| Crystal | Symmetry | Case | Method | Remark | Result |
|---|---|---|---|---|---|
| wurtzite AlN | P6_3mc | magnesium-for-aluminum substitution complexed with a titanium-for-aluminum substitution (Mg_Al–Ti_Al), charge -1, spin 1/2, about Cs symmetry, nucleus: Al with 4 N at 1.84 to 1.90 Å, 3.12 Å from the atom with the most spin, mean of 2 alike | DD-PBE0 on HSE06 geometries | - | e²qQ/h of ²⁷Al 3.10 MHz; N↑ − N↓ in the atom's Voronoi cell 0.002 electrons |
| alpha-Al2O3 | R-3c | chlorine-for-oxygen substitution complexed with a lanthanum-for-aluminum substitution (Cl_O–La_Al), charge 0, spin 1/2, about C1 symmetry, nucleus: Al with 6 O at 1.85 to 2.11 Å, 2.95 Å from the atom with the most spin | HSE06 hybrid DFT | this charge is never the stable one | e²qQ/h of ²⁷Al 8.04 MHz; EFG asymmetry (Vxx − Vyy)/Vzz 0.51; N↑ − N↓ in the atom's Voronoi cell 0.197 electrons; net s-electron spin within the atom's projector augmented-wave sphere 0.056 electrons; p-orbital spin population in the atom's PAW sphere 0.033 electrons; d-projected spin magnetization within the atom's PAW sphere 0.013 electrons |